DFT results

cubic PbAu2 (No. 227), r2SCAN-relaxed structure by DFT-PBEsol -> Sharvin conductance per unit area through the (001) plane 0.173 ×10¹⁵ S/m², Sharvin conductance per unit area through the (110) plane 0.183 ×10¹⁵ S/m², Sharvin conductance per unit area through the (111) plane 0.186 ×10¹⁵ S/m²
L21 InCu2Lu by LAK (remark: not checked against measurements) -> Sharvin conductance per unit area through the (001) plane 0.506 ×10¹⁵ S/m², Sharvin conductance per unit area through the (110) plane 0.519 ×10¹⁵ S/m², Sharvin conductance per unit area through the (111) plane 0.554 ×10¹⁵ S/m², direction-averaged specific Sharvin conductance 0.528 ×10¹⁵ S/m²
AgSbTe2 (R-3m), r2SCAN structure by LAK (remark: without dispersion, so weakly bound layers or chains may lie too far apart; the lattice has imaginary phonons at 295 K in one or more functionals) -> Sharvin conductance per unit area through the (0001) plane 0.163 ×10¹⁵ S/m², Sharvin conductance per unit area through the (10-10) plane 0.165 ×10¹⁵ S/m², Sharvin conductance per unit area through the (11-20) plane 0.163 ×10¹⁵ S/m², Sharvin conductance per unit area through the (10-11) plane 0.162 ×10¹⁵ S/m²
CaGaGe (P63/mmc), r2SCAN structure by DFT-HSE06 -> Sharvin conductance per unit area through the (0001) plane 0.205 ×10¹⁵ S/m², Sharvin conductance per unit area through the (10-10) plane 0.120 ×10¹⁵ S/m², Sharvin conductance per unit area through the (11-20) plane 0.116 ×10¹⁵ S/m², Sharvin conductance per unit area through the (10-11) plane 0.127 ×10¹⁵ S/m²
tetragonal PtBaSi3 (No. 107), r2SCAN-relaxed structure by DFT-r2SCAN -> Sharvin conductance per unit area through the (001) plane 0.343 ×10¹⁵ S/m², Sharvin conductance per unit area through the (100) plane 0.486 ×10¹⁵ S/m², Sharvin conductance per unit area through the (110) plane 0.483 ×10¹⁵ S/m², Sharvin conductance per unit area through the (101) plane 0.474 ×10¹⁵ S/m², Sharvin conductance per unit area through the (111) plane 0.475 ×10¹⁵ S/m²
orthorhombic PtLu2 (No. 62), r2SCAN cell and atomic positions, with c > a > b by LAK -> Sharvin conductance per unit area through the (111) plane 0.355 ×10¹⁵ S/m²
Zr9Pt11 (I4/m), r2SCAN structure by DFT-HSE06 -> Sharvin conductance per unit area through the (001) plane 0.304 ×10¹⁵ S/m², Sharvin conductance per unit area through the (100) plane 0.269 ×10¹⁵ S/m², Sharvin conductance per unit area through the (110) plane 0.265 ×10¹⁵ S/m², Sharvin conductance per unit area through the (101) plane 0.297 ×10¹⁵ S/m², Sharvin conductance per unit area through the (111) plane 0.291 ×10¹⁵ S/m²
orthorhombic ReAl6 (No. 63), r2SCAN cell and atomic positions, with c > a > b by DFT-r2SCAN -> Sharvin conductance per unit area through the (001) plane 0.318 ×10¹⁵ S/m², Sharvin conductance per unit area through the (100) plane 0.190 ×10¹⁵ S/m², Sharvin conductance per unit area through the (010) plane 0.288 ×10¹⁵ S/m², Sharvin conductance per unit area through the (110) plane 0.242 ×10¹⁵ S/m², Sharvin conductance per unit area through the (101) plane 0.244 ×10¹⁵ S/m², Sharvin conductance per unit area through the (011) plane 0.285 ×10¹⁵ S/m²
CsCl-type CaTl (Pm-3m), r2SCAN structure by r2SCAN with spin–orbit coupling -> Sharvin conductance per unit area through the (001) plane 0.466 ×10¹⁵ S/m², Sharvin conductance per unit area through the (110) plane 0.576 ×10¹⁵ S/m², Sharvin conductance per unit area through the (111) plane 0.638 ×10¹⁵ S/m²
orthorhombic nickel monosilicide (No. 59), crystal structure from r²SCAN, cell edges a, b, c in order of increasing length by DFT-HSE06 -> Sharvin conductance per unit area through the (001) plane 0.591 ×10¹⁵ S/m², Sharvin conductance per unit area through the (100) plane 0.509 ×10¹⁵ S/m², Sharvin conductance per unit area through the (010) plane 0.491 ×10¹⁵ S/m², Sharvin conductance per unit area through the (110) plane 0.504 ×10¹⁵ S/m², Sharvin conductance per unit area through the (101) plane 0.572 ×10¹⁵ S/m², Sharvin conductance per unit area through the (011) plane 0.554 ×10¹⁵ S/m²
trigonal Al3Cu2 (No. 164) by LAK (remark: not checked against measurements) -> Sharvin conductance per unit area through the (0001) plane 0.540 ×10¹⁵ S/m², Sharvin conductance per unit area through the (10-10) plane 0.560 ×10¹⁵ S/m², Sharvin conductance per unit area through the (11-20) plane 0.550 ×10¹⁵ S/m², Sharvin conductance per unit area through the (10-11) plane 0.553 ×10¹⁵ S/m², direction-averaged specific Sharvin conductance 0.535 ×10¹⁵ S/m²
In5Bi3 (I4/mcm), r2SCAN structure by DFT-r2SCAN (remark: without dispersion, so weakly bound layers or chains may lie too far apart) -> Sharvin conductance per unit area through the (001) plane 0.336 ×10¹⁵ S/m², Sharvin conductance per unit area through the (100) plane 0.420 ×10¹⁵ S/m², Sharvin conductance per unit area through the (110) plane 0.405 ×10¹⁵ S/m², Sharvin conductance per unit area through the (101) plane 0.403 ×10¹⁵ S/m², Sharvin conductance per unit area through the (111) plane 0.404 ×10¹⁵ S/m²
tetragonal BiBa2 (No. 139), r2SCAN-relaxed structure by DFT-r2SCAN (remark: without dispersion, so weakly bound layers or chains may lie too far apart) -> Sharvin conductance per unit area through the (001) plane 0.0315 ×10¹⁵ S/m², Sharvin conductance per unit area through the (100) plane 0.169 ×10¹⁵ S/m², Sharvin conductance per unit area through the (110) plane 0.153 ×10¹⁵ S/m², Sharvin conductance per unit area through the (101) plane 0.163 ×10¹⁵ S/m², Sharvin conductance per unit area through the (111) plane 0.151 ×10¹⁵ S/m²
Ti2Sn3 (Cmce), r2SCAN structure, axes a < c < b by DFT-r2SCAN -> Sharvin conductance per unit area through the (001) plane 0.259 ×10¹⁵ S/m², Sharvin conductance per unit area through the (100) plane 0.221 ×10¹⁵ S/m², Sharvin conductance per unit area through the (010) plane 0.162 ×10¹⁵ S/m², Sharvin conductance per unit area through the (110) plane 0.217 ×10¹⁵ S/m², Sharvin conductance per unit area through the (101) plane 0.241 ×10¹⁵ S/m², Sharvin conductance per unit area through the (011) plane 0.256 ×10¹⁵ S/m²
tetragonal Co2YSi2 (No. 139) by DFT-HSE06 (remark: not checked against measurements) -> Sharvin conductance per unit area through the (001) plane 0.618 ×10¹⁵ S/m², Sharvin conductance per unit area through the (100) plane 0.381 ×10¹⁵ S/m², Sharvin conductance per unit area through the (110) plane 0.365 ×10¹⁵ S/m², Sharvin conductance per unit area through the (101) plane 0.425 ×10¹⁵ S/m², Sharvin conductance per unit area through the (111) plane 0.392 ×10¹⁵ S/m², direction-averaged specific Sharvin conductance 0.467 ×10¹⁵ S/m²
orthorhombic InAu5K3 (No. 74), r2SCAN-relaxed structure, a < c < b by LAK -> Sharvin conductance per unit area through the (111) plane 0.211 ×10¹⁵ S/m²
Sc3NiC4 (Immm), r2SCAN structure, axes a < b < c by LAK -> Sharvin conductance per unit area through the (111) plane 0.287 ×10¹⁵ S/m²
orthorhombic Sc3As2 (No. 62), r2SCAN cell and atomic positions, with c > a > b by DFT-r2SCAN -> Sharvin conductance per unit area through the (001) plane 0.155 ×10¹⁵ S/m², Sharvin conductance per unit area through the (100) plane 0.131 ×10¹⁵ S/m², Sharvin conductance per unit area through the (010) plane 0.345 ×10¹⁵ S/m², Sharvin conductance per unit area through the (110) plane 0.310 ×10¹⁵ S/m², Sharvin conductance per unit area through the (101) plane 0.143 ×10¹⁵ S/m², Sharvin conductance per unit area through the (011) plane 0.336 ×10¹⁵ S/m²
cubic Rh3Hf (No. 221) by DFT-r2SCAN (remark: not checked against measurements) -> Sharvin conductance per unit area through the (001) plane 0.991 ×10¹⁵ S/m², Sharvin conductance per unit area through the (110) plane 1.00 ×10¹⁵ S/m², Sharvin conductance per unit area through the (111) plane 1.03 ×10¹⁵ S/m², direction-averaged specific Sharvin conductance 1.01 ×10¹⁵ S/m²
orthorhombic Ba3Li4Sb4 (No. 71), crystal structure from r²SCAN, cell edges a, b, c in order of increasing length by DFT-PBEsol (remark: without dispersion, so weakly bound layers or chains may lie too far apart; it has a gap, or nearly one, in some functional, so may be no metal) -> Sharvin conductance per unit area through the (001) plane 0.0140 ×10¹⁵ S/m², Sharvin conductance per unit area through the (100) plane 0.0541 ×10¹⁵ S/m², Sharvin conductance per unit area through the (010) plane 0.0800 ×10¹⁵ S/m², Sharvin conductance per unit area through the (110) plane 0.0657 ×10¹⁵ S/m², Sharvin conductance per unit area through the (101) plane 0.0522 ×10¹⁵ S/m², Sharvin conductance per unit area through the (011) plane 0.0732 ×10¹⁵ S/m²
Y2BiO2 (I4/mmm), r2SCAN structure by DFT-PBEsol -> Sharvin conductance per unit area through the (001) plane 0.0152 ×10¹⁵ S/m², Sharvin conductance per unit area through the (100) plane 0.313 ×10¹⁵ S/m², Sharvin conductance per unit area through the (110) plane 0.392 ×10¹⁵ S/m², Sharvin conductance per unit area through the (101) plane 0.301 ×10¹⁵ S/m², Sharvin conductance per unit area through the (111) plane 0.385 ×10¹⁵ S/m²
orthorhombic Rh3YSi2 (No. 74), DFT-r2SCAN optimised structure, c0 < a0 < b0 by DFT-PBEsol -> Sharvin conductance per unit area through the (111) plane 0.211 ×10¹⁵ S/m²
tetragonal InRuSc2 (No. 123) by RPBE (remark: not checked against measurements) -> Sharvin conductance per unit area through the (001) plane 0.478 ×10¹⁵ S/m², Sharvin conductance per unit area through the (100) plane 0.304 ×10¹⁵ S/m², Sharvin conductance per unit area through the (110) plane 0.349 ×10¹⁵ S/m², Sharvin conductance per unit area through the (101) plane 0.380 ×10¹⁵ S/m², Sharvin conductance per unit area through the (111) plane 0.388 ×10¹⁵ S/m², direction-averaged specific Sharvin conductance 0.417 ×10¹⁵ S/m²
LuRhIn (Pnma), r2SCAN structure, axes b < a < c by r2SCAN with spin–orbit coupling -> Sharvin conductance per unit area through the (001) plane 0.247 ×10¹⁵ S/m², Sharvin conductance per unit area through the (100) plane 0.396 ×10¹⁵ S/m², Sharvin conductance per unit area through the (010) plane 0.556 ×10¹⁵ S/m², Sharvin conductance per unit area through the (110) plane 0.532 ×10¹⁵ S/m², Sharvin conductance per unit area through the (101) plane 0.349 ×10¹⁵ S/m², Sharvin conductance per unit area through the (011) plane 0.512 ×10¹⁵ S/m²